DFT results

1. TiBiRu2O6 (space group R3): WC net magnetization 0.0 μB/atom
2. Tl2SnCl6 (thallium hexachlorostannate) (space group Fm-3m), (111) surface plane, 17.8 Å film: HSE06@PBE calculated band gap 3.8 eV
3. CdCl2-type magnesium dichloride, 2D sheet, 3 layers: GLLB-SC calculated direct gap E_g,dir 9.884 eV; vs experimental value: bulk MgCl2 (R-3m): band gap 9.2 eV
4. Bi2O3 (bismuth trioxide) (space group P-42_1c), (001) surface plane, 11.1 Å film: PBEsol EA 4.8 eV
5. Ge2SSe (space group P21/m), sheet, 3 layers: PBEsol EA 3.7 eV
6. Sc2InN3 (space group Immm): PET-OMat-S (machine-learned potential) mean atomic volume 12 Å³/atom
7. (101) CaCo2As2 surface (space group I4/mmm), 7.5 Å film: r²SCAN average DOS within approximately ±0.2 eV of the Fermi level 0.740 states/eV per atom, spin polarisation near the Fermi level -1.76 %, highest spin moment of any atom 1.170 μB
8. R8 silicon: PW91 calculated band gap 0.0 eV; vs experimental value: Si (Fd-3m): band gap 1.12 eV (298 K, undoped)
9. KScSn2O6 (space group Pmm2): PBE mean atomic volume 14 Å³/atom
10. ordered Sc0.5In0.5N (space group P3m1): PET-OMAD-S (machine-learned potential) mean atomic volume 15 Å³/atom
11. sinoite (disilicon dinitride oxide): PBE formation energy per atom -1.5 eV/atom; vs experimental value: formation enthalpy -887.5 kJ/mol (sinoite, 298.15 K)
12. ordered Ta0.5Nb0.5P (space group Pc): PET-OMAD-S (machine-learned potential) formation energy per atom -1.1 eV/atom
13. (001) TaNb2C3 surface (space group I4/mmm), 20.0 Å film: LDA (remark: doubtful: it includes the strain energy of another functional's geometry) surface energy 1.8 J m-2
14. TiNbC (space group P3m1), Ta substituting for Nb, 1 in 9: PBE ΔE_sub -0.1 eV
15. ordered MoS0.5SeTe0.5 (space group P3m1), substitutional vanadium on the Mo site (next to 3 S and 3 Se), 25% V: r²SCAN (remark: doubtful: the moment doesn't fit the electron count, so bands are partly filled on this k-mesh) total magnetization of the cell 0.887 μB, highest spin moment of any atom 1.020 μB
16. In2GaAs3 (space group Imm2), (100) surface, 8.4 Å film: PW91 ionisation energy 4.9 eV
17. In2O3 (indium sesquioxide) (space group C2/m), (100) surface plane, 5.8 Å film: r²SCAN mean distance to the closest neighbouring atom 2.090 Å, height difference between the highest and lowest nuclei in the film 4.276 Å, closest atom–atom distance 2.039 Å
18. (010) Ga2AlPAs2 surface (space group Imm2), 8.0 Å film: SCAN ionisation energy 5.4 eV
19. Ba3HfPb2O9 (space group P4/mmm), neutral Ba vacancy (site 1 of 2), 30-atom cell, from the pure elements: r²SCAN formation energy E_f 9.9 eV
20. Sn2PtS2Se4 (space group Cm), sheet, 1 layer: PET-OMAD-S+D3(BJ) (machine-learned potential) cleavage energy 0.7 J m-2
21. 4H-Ag (space group P63/mmc), neutral Ag interstitial, 36-atom cell: SCC-DFTB (tight binding) average DOS within approximately ±0.4 eV of the Fermi level 0.314 states/eV per atom
22. TiN (space group P-6m2): PBEsol net magnetization 0.2 μB/atom
23. CuO (space group P42/mmc): LDA (remark: doubtful: it includes the strain energy of another functional's geometry) formation energy per atom -0.8 eV/atom; vs experimental value: CuO (C2/c): formation enthalpy -157 kJ/mol (298 K)
24. ordered Sc0.5Ga0.5N (space group P-4m2), point defect O_N, 25% O: PBEsol a-axis length 3.346 Å, lattice parameter c 4.644 Å, average bond length at the dopant site (4 nearest neighbors) 2.109 Å, volume change per atom 1.509 %
25. CdInGaSe4 (space group I-4): PBEsol effective mass of electrons 0.11 m0
26. L12 CuNi3: CHGNet 0.3.0 (machine-learned potential) ΔE_mix vs. Fm-3m Ni and Fm-3m Cu 5.641 meV per atom
27. Bi5SbTe9 (space group Cm), 2D sheet, 1 layer: r2SCAN+D3(BJ) mean distance to the closest neighbouring atom 3.068 Å, thickness d from the bottommost to the topmost atom 7.548 Å, a-axis length 4.359 Å, lattice constant b 22.64 Å
28. YCl, Se substituting for Cl in a sheet, 1 in 18: PBEsol a-axis length 3.699 Å, thickness d from the bottommost to the topmost atom 6.408 Å, average bond length at the dopant site (3 nearest neighbors) 2.725 Å, areal strain based on area per atom 2.132 %
29. WGeSi (space group Amm2), neutral point defect Si_Ge (next to 2 Ge, 3 Si and 5 W), 24-atom cell: PBE average DOS within approximately ±0.4 eV of the Fermi level 0.201 states/eV per atom
30. (100) t-zirconium oxide surface, 5.4 Å film: HSE06 calculated direct gap E_g,dir 4.037 eV; vs experimental value: ZrO2 (tetragonal, P42/nmc): smallest direct gap 5.87 eV (film, nanostructure, 5 nm layers in Al2O3 nanolaminate, Al2O3 absorption subtracted, optical transmission and reflection)
31. (11-20) MnHgTe2 surface (space group R3m), 4.5 Å film: PBEsol (remark: not the ground state) ionisation energy 4.5 eV
32. HfB2 (space group P-3m1), neutral B vacancy, 54-atom cell, B-rich: PET-OMat-S (machine-learned potential) formation energy E_f 2.8 eV